DFT results

| formula | space group | system | functional | result |
|---|---|---|---|---|
| AlTa$_4$Se$_9$ | P3m1, trigonal | - | r2SCAN+D4 | area-normalized exfoliation energy 11.0 meV Å⁻²; exfoliation energy without dispersion correction 5.7 meV Å⁻² |
| TaMo$_2$Te$_5$I | Pmmn, orthorhombic | orbitals: I Mo Ta Te | r2SCAN+rVV10 | area-normalized exfoliation energy 23.3 meV Å⁻²; proportion of iodine s states at the top of the valence band of a free-standing single layer 0.00 %; I p-projected share of the highest occupied states of the isolated monolayer 2 %; proportion of molybdenum s states at the top of the valence band of a free-standing single layer 0.00 %; contribution of molybdenum d orbitals to the top of the valence band of an isolated single layer 54 %; proportion of tantalum s states at the top of the valence band of a free-standing single layer 0.00 % |
| K2Hg | P63/mmc | - | r2SCAN+rVV10 | area-normalized exfoliation energy 23.0 meV Å⁻²; exfoliation energy without dispersion correction 19.6 meV Å⁻² |
| PbSn$_3$Nb$_4$O$_{12}$F$_4$ | P1, triclinic | - | r2SCAN+rVV10 | area-normalized exfoliation energy 35.1 meV Å⁻²; exfoliation energy without dispersion correction 18.4 meV Å⁻² |
| HfCl2 | R3m | - | r2SCAN+rVV10 | area-normalized exfoliation energy 17.3 meV Å⁻² |
| LiB$_{18}$N$_{18}$ | C2/m, monoclinic | - | r2SCAN+D4 | area-normalized exfoliation energy 30.4 meV Å⁻²; exfoliation energy without dispersion correction 14.4 meV Å⁻² |
| CrCl$_2$F | Immm, orthorhombic | - | r2SCAN+U+rVV10 | area-normalized exfoliation energy 13.8 meV Å⁻² |
| Bi$_3$O$_2$Se$_3$ | I4/mmm, tetragonal | - | r2SCAN+rVV10 | area-normalized exfoliation energy 34.0 meV Å⁻²; monolayer ionization potential 5.04 eV; net magnetic moment per unit area of a freestanding monolayer 0 μB per nm²; calculated monolayer E$_g$,dir − E$_g$ 0.23 eV; calculated E$_g$(monolayer) − E$_g$(bulk) 0.16 eV |